amorphous phase of InGaZnO4 (3 K/ps quench), Ga atom (bonded to 4 O; 3.83 Å from the defect) at an O vacancy holding one H (charge -1; as H on metal; the missing O was bonded to 2 Ga and 2 Zn; nearest metals Zn at 1.3 Å, Zn at 1.6 Å, Ga at 2.3 Å, In at 2.8 Å and Ga at 3.2 Å) by LAK on r²SCAN geometries (remark: such values missed their lab check; a learned potential made the glass; it may ionize in a larger cell; metals trap two of the electrons, and in HSE06 such forms are almost never as stable as charge +1; the sign means little, as η is near 1) → NQCC C_Q for Ga-71 18.0 MHz
amorphous In-Ga-Zn oxide (In:Ga:Zn = 2:2:1), Ga atom (bonded to 4 O; 3.79 Å from the defect) at interstitial H (charge +1; as a hydroxyl; nearest metals Ga at 2.4 Å, Ga at 2.4 Å, In at 2.9 Å, In at 3.1 Å and Ga at 3.1 Å) by HSE06 on r²SCAN geometries (remark: such values missed their lab check; a learned potential made the glass) → NQCC C_Q for Ga-71 12.4 MHz
amorphous phase of In-Ga-Zn-O with 4:2:3 cation stoichiometry, Ga atom (bonded to 4 O; 3.79 Å from the defect) at interstitial H (charge -1; as H on metal; nearest metals In at 1.8 Å, In at 2.0 Å, Ga at 2.1 Å, In at 2.6 Å and In at 3.5 Å) by LAK on r²SCAN geometries (remark: such values missed their lab check; a learned potential made the glass; usually not the lowest form at this charge; the sign means little, as η is near 1) → NQCC C_Q for Ga-71 -11.1 MHz
amorphous In-Ga-Zn oxide (In:Ga:Zn = 1:2:1), Ga atom (bonded to 4 O at 1.79 to 1.90 Å) (the lower in coupling of 2 such), defect-free, quenched sample 1 by r²SCAN (remark: such values missed their lab check; a learned potential made the glass; the sign means little, as η is near 1) → NQCC C_Q for Ga-71 17.8 MHz, quadrupole asymmetry parameter η 0.94
a-GaZnO (Ga:Zn = 1:2), Ga atom (bonded to 4 O; to 5 O without the defect; 2.59 Å from the defect) at interstitial H (charge -1; as a hydroxyl; nearest metals Zn at 2.3 Å, Zn at 2.4 Å, Ga at 2.6 Å, Ga at 2.6 Å and Ga at 2.9 Å) by LAK on r²SCAN geometries (remark: such values missed their lab check; a learned potential made the glass; metals trap two of the electrons, and in HSE06 such forms are almost never as stable as charge +1) → NQCC C_Q for Ga-71 -12.9 MHz
amorphous Ga2O3, Ga atom (neighbours O at 1.86, 1.89, 1.89, 1.97 and 2.04 Å; nearest metal Ga at 2.93 Å; 2.09 Å from the defect) at an O vacancy (charge +2; the missing O was bonded to 3 Ga; nearest metals Ga at 2.1 Å, Ga at 2.1 Å, Ga at 2.3 Å, Ga at 2.7 Å and Ga at 3.1 Å) by HSE06 on r²SCAN geometries (remark: such values missed their lab check; a learned potential made the glass) → NQCC C_Q for Ga-71 -14.7 MHz, quadrupole asymmetry parameter η 0.74
a-GaZnO (Ga:Zn = 2:1), Ga atom (bonded to 4 O; 3.98 Å from the defect) at interstitial H (charge +1; as a hydroxyl; nearest metals Ga at 2.2 Å, Ga at 2.3 Å, Ga at 2.6 Å, Ga at 2.8 Å and Ga at 3.4 Å) by HSE06 on r²SCAN geometries (remark: such values missed their lab check; a learned potential made the glass) → NQCC C_Q for Ga-71 -11.2 MHz
amorphous In-Ga-Zn oxide (In:Ga:Zn = 1:4:1), Ga atom (bonded to 4 O; 3.41 Å from the defect) at an O vacancy holding two H (charge 0; as two H on metals; the missing O was bonded to 3 Ga; nearest metals Ga at 1.8 Å, Ga at 2.0 Å, Ga at 2.4 Å, Ga at 2.8 Å and Zn at 3.2 Å) by r²SCAN (remark: such values missed their lab check; a learned potential made the glass) → NQCC C_Q for Ga-71 -10.0 MHz, quadrupole asymmetry parameter η 0.73
amorphous In-Ga-Zn oxide (In:Ga:Zn = 3:2:1), Ga atom (bonded to 4 O; 2.44 Å from the defect) at an O vacancy holding one H (charge -1; as H on metal; the missing O was bonded to 3 In and 1 Ga; nearest metals Ga at 1.6 Å, In at 1.7 Å, In at 2.3 Å, In at 2.5 Å and Ga at 3.7 Å) by r²SCAN (remark: such values missed their lab check; a learned potential made the glass; it may ionize in a larger cell; metals trap two of the electrons, and in HSE06 such forms are almost never as stable as charge +1) → NQCC C_Q for Ga-71 -19.0 MHz, quadrupole asymmetry parameter η 0.23
a-GaZnO (Ga:Zn = 1:1), Ga atom (bonded to 4 O at 1.81 to 1.89 Å) (the lower in coupling of 2 such), defect-free, quenched sample 1 by LAK on r²SCAN geometries (remark: such values missed their lab check; a learned potential made the glass) → NQCC C_Q for Ga-71 12.0 MHz
amorphous In-Ga oxide (In:Ga = 3:1), Ga atom (bonded to 4 O; 2.84 Å from the defect) at interstitial H (charge -1; as H on metal; nearest metals In at 1.8 Å, In at 2.0 Å, Ga at 2.8 Å, In at 3.0 Å and Ga at 3.7 Å) by LAK on r²SCAN geometries (remark: such values missed their lab check; a learned potential made the glass; usually not the lowest form at this charge) → NQCC C_Q for Ga-71 17.6 MHz
amorphous In-Ga-Zn oxide (In:Ga:Zn = 3:1:2), Ga atom (bonded to 4 O at 1.86 to 1.90 Å), defect-free, quenched sample 5 by HSE06 on r²SCAN geometries (remark: such values missed their lab check; a learned potential made the glass) → NQCC C_Q for Ga-71 21.5 MHz